First-principles data

Compound & Space group & Case & Method & Result \\
\hline
Cd₅CuMg₁₇S₂₄Tl & P1 & (201̄) facet & DFT-r2SCAN & γ_surf 0.6 J/m^2 \\
strontium orthosilicate & Pnma & (121) facet & DFT-r2SCAN & γ_surf 1.1 J/m^2 \\
C₆CsN₆RuSc & F4̄3m & (410) facet & DFT-r2SCAN & γ_surf 0.7 J/m^2 \\
BiO₃Y₃ & C2/m & - & HSE06 with spin-orbit coupling & calculated bandgap energy 0.7 eV \\
LuPd₂Sn & Fm3̄m & - & DFT-r2SCAN & bulk modulus B0 128 GPa \\
ordered Sr₂.₅Ca₀.₅SiO₅ & P4/mcc & - & DFT-HSE06 & net spin moment 0.0 Bohr magnetons per atom \\
Ba4SrAu2O8 & I4/mmm & - & DFT-r2SCAN & mass density 7.52 g/cc; decomposition energy ΔEd (compound minus competing phases) 37 meV atom⁻¹; cohesion energy 4.71 eV/atom \\
Sn3Ge5S12 & P21 & - & DFT-r2SCAN & bulk modulus B0 13 GPa \\
Co₃Pd₄Rh₂ & C2/m & - & DFT-r2SCAN & heat of formation 0.0 eV/atom \\
AuIn₃NaPb & P4/nmm & - & DFT-r2SCAN & net spin moment 0.0 Bohr magnetons per atom \\
Ga4Al2O9 & C2/m & - & DFT-HSE06 & calculated minimum vertical gap between the valence and conduction bands 4.74 eV; calculated band gap in the presence of spin-orbit coupling 4.69 eV; mass density 5.24 g/cc; decomposition energy ΔEd (compound minus competing phases) 3 meV atom⁻¹ \\
LaMnSbO6 & P312 & - & r2SCAN+U & calculated minimum vertical gap between the valence and conduction bands 3.07 eV \\